## Fe2PdNi5 (Pbam, orthorhombic)
EV93 results
density of states N(E) averaged over approximately EF ± 0.4 eV: 0.803 states/eV per atom
spin polarisation near the Fermi level: -64.81 %
maximum site-projected spin moment: 3.026 μB

## TaNbRu5Co (P4/mmm, tetragonal), substitutional Ni on the Co site, 1 out of 4
BEEF-vdW results
density of states N(E) averaged over approximately EF ± 0.4 eV: 1.087 states/eV per atom

## Mg12In3Bi (P4/mmm, tetragonal)
HSE06 results
remark: doubtful
density of states N(E) averaged over approximately EF ± 0.4 eV: 0.331 states/eV per atom

## Sc2HfIn3 (P4/mmm, tetragonal), neutral Sc vacancy, 24-atom simulation cell
r2SCAN results
density of states N(E) averaged over approximately EF ± 0.4 eV: 0.686 states/eV per atom

## W3Ta2NbPt6 (C2/m, monoclinic)
r2SCAN results
density of states N(E) averaged over approximately EF ± 0.4 eV: 0.623 states/eV per atom
mixing enthalpy with respect to Cmmm WNbPt2 and Cmmm WTaPt2: -0.631 meV per atom

## In3GaN2As2 (Amm2)
r2SCAN+SOC results
density of states N(E) averaged over approximately EF ± 0.4 eV: 0.126 states/eV per atom

## NiAuSn4 (P4/mmm, tetragonal), neutral C interstitial defect, 24-atom simulation cell
r2SCAN+rVV10 results
density of states N(E) averaged over approximately EF ± 0.4 eV: 0.416 states/eV per atom

## NiPtBi2O8 (P2/m, monoclinic), neutral Ni-on-Bi antisite defect, 24-atom simulation cell
PBEsol results
density of states N(E) averaged over approximately EF ± 0.4 eV: 0.572 states/eV per atom
spin polarisation near the Fermi level: -15.93 %
total spin magnetic moment of the cell: 3.192 μB
maximum site-projected spin moment: 1.035 μB

## hexagonal BaFeO3, substitutional Ir on the Fe site (site 1 of 2), 1 out of 6
mBEEF results
density of states N(E) averaged over approximately EF ± 0.4 eV: 0.216 states/eV per atom
spin polarisation near the Fermi level: -20.55 %
total spin magnetic moment of the cell: 23 μB
maximum site-projected spin moment: 4.002 μB

## BaNb7O9 (P4/mmm, tetragonal), substitutional Zr on the Nb site (site 3 of 3), 1 out of 14
r2SCAN results
density of states N(E) averaged over approximately EF ± 0.4 eV: 0.230 states/eV per atom

## V8Ga2C3N3 (P-3m1, trigonal), substitutional B on the C site (site 1 of 2), 16.7% B-doped
PBEsol results
density of states N(E) averaged over approximately EF ± 0.4 eV: 0.600 states/eV per atom

## Cu3AsS4 (P-43m, cubic), substitutional vanadium on the As site, 1 out of 4
TM results
remark: doubtful: the average over energy may be far from the value at the Fermi level itself, and can even change the other way
density of states N(E) averaged over approximately EF ± 0.4 eV: 0.373 states/eV per atom

## TiCu3S4 (I-42m, tetragonal), neutral S-on-Ti antisite defect, 32-atom simulation cell
PBEsol results
density of states N(E) averaged over approximately EF ± 0.4 eV: 0.625 states/eV per atom

## ZrTiMo2Si4 (Pmm2, orthorhombic), neutral O interstitial defect, 32-atom simulation cell
r2SCAN results
density of states N(E) averaged over approximately EF ± 0.4 eV: 0.579 states/eV per atom

## La2Cu3Ga (Fmmm), Pd substituting for Cu (site 2 of 2), 16.7% Pd
vdW-DF2 results
density of states N(E) averaged over approximately EF ± 0.4 eV: 0.804 states/eV per atom

## Ca2RhIn3 (R-3m)
PBEsol results
density of states N(E) averaged over approximately EF ± 0.4 eV: 0.530 states/eV per atom

## TiVAl2 (I4/mmm, tetragonal), neutral Al vacancy, 36-atom simulation cell
HSE06 results
density of states N(E) averaged over approximately EF ± 0.4 eV: 0.498 states/eV per atom

## Ca2RuZn3 (R-3m, rhombohedral), substitutional Eu on the Ca site, 1 out of 8
PBEsol results
density of states N(E) averaged over approximately EF ± 0.4 eV: 0.685 states/eV per atom
spin polarisation near the Fermi level: 24.74 %
total spin magnetic moment of the cell: 7.034 μB
maximum site-projected spin moment: 6.738 μB

## Sc6AsP2Sb3 (C2/m, monoclinic)
rev-vdW-DF2 results
density of states N(E) averaged over approximately EF ± 0.4 eV: 0.266 states/eV per atom
mixing enthalpy with respect to R-3m Sc2AsSb and R-3m Sc2PSb: 2.258 meV per atom

## Mg14NiSn (P-6m2, hexagonal)
HSE06 results
density of states N(E) averaged over approximately EF ± 0.4 eV: 0.308 states/eV per atom

## Ti5MoZn4 (P4/mmm, tetragonal), neutral Zn-on-Ti antisite defect (site 2 of 3), 40-atom simulation cell
PBEsol results
density of states N(E) averaged over approximately EF ± 0.4 eV: 0.839 states/eV per atom

## BaZn2AlGe (I4mm, tetragonal)
PBEsol results
density of states N(E) averaged over approximately EF ± 0.4 eV: 0.322 states/eV per atom

## Nb5S4 (I4/m, tetragonal), substitutional P on the S site, 1 out of 12
HSE06 results
density of states N(E) averaged over approximately EF ± 0.4 eV: 0.368 states/eV per atom

## Ta2Sn2S7Se (P3m1, trigonal)
rVV10 results
density of states N(E) averaged over approximately EF ± 0.4 eV: 0.336 states/eV per atom